At the HSE06 at r2SCAN's lattice level, C on O's site next to La on Hf's site in HfO2 [Pca21] (charge +1, at a 4-fold site of O, C1 symmetry) shows a ⟨d(C–O)⟩ over 2 O neighbors of the defect C of 1.484 Å.